{"compound": "CeUH2Cl4", "space_group": "P-6m2", "method": "r2SCAN+rVV10", "shortest Ce–H bond length [Å]": 2.28, "shortest U–H bond length [Å]": 2.28, "shortest Ce–Cl bond length [Å]": 2.89, "shortest U–Cl bond length [Å]": 2.89}
{"compound": "Sr2Rh2ZnIn", "space_group": "Ibam", "method": "r²SCAN", "shortest Rh–Zn bond length [Å]": 2.57, "shortest Rh–In bond length [Å]": 2.70, "shortest Sr–Rh bond length [Å]": 3.17}